DFT results

rev-vdW-DF2 run on Ge2Sb2S5 (P-3m1) finished: atomic volume = 22.4 A^3/atom